Calculated properties

alpha-Al2O3 (space group R-3c), Be on Al's site, charge -1, Be relaxed off the site by DFT (PBEsol) -> beryllium–oxygen separation (3 closest O atoms neighbouring Be or its initial position) 1.65 Å, longitudinal force constant between Be and each of the 3 nearest O atoms neighboring it or its starting site 5.3 eV/Å², Be–O distance (4th to 6th nearest O among the neighbors of Be and of its initial site) 2.41 Å, radial force constant for the 4th to 6th shortest Be–O contacts (counting O atoms neighbouring Be or its unrelaxed site) -2.4 eV/Å²
monoclinic hafnium dioxide (space group P21/c), point defect Be(Hf), q = -2, off-site relaxation to a geometry resembling Be_i + neighboring vacancy by r2SCAN meta-GGA -> distance r(Be–O) to the nearest O (counting atoms neighbouring Be or its initial position) 1.53 Å, Be–O bond-stretching force constant (closest O atom among the neighbours of Be and of its original site) 12.0 eV/Å², distance r(Be–O) to the 2nd nearest of the O atoms adjacent to Be or to its site before relaxation 1.55 Å, k_stretch(Be–O) for the 2nd nearest O neighbouring Be or its starting site 9.9 eV/Å², distance r(Be–O) to the 3rd nearest of the O atoms adjacent to Be or to its site before relaxation 1.59 Å, Be–O stretching force constant for the 3rd nearest O among the neighbors of Be and of its initial site 7.7 eV/Å²